(0001)-oriented Co coated with Co by thermal ALD (Co(EtCp)2, then H2O2), doses: 10 Pa for 2 s then 100 Pa for 10 s, with 5 s purges; a mean-field microkinetic model on RPBE//rev-vdW-DF2 (worse than guessing on published processes) (remark: this model missed its lab check; the model has no sink for the precursor's carbon, so any that stays limits growth; saturation is unsure, as dense layers rebuild the surface; no growth of Co, with solid Co3O4 favoured; that may be false, as this functional puts deposition too far uphill); net Co growth per cycle at 300 °C: 0.00 atoms/nm²; net Co growth per cycle at 400 °C: 0.00 atoms/nm²